r²SCAN gives the (011̄8) surface plane of Mo₂NbTi₂ [R3̄m] an E_surf of 2.48 J m⁻².
r2SCAN+rVV10 predicts that AsBiMg₂O₆ [Cmcm] has a magnetic moment of 0.00 μB per atom.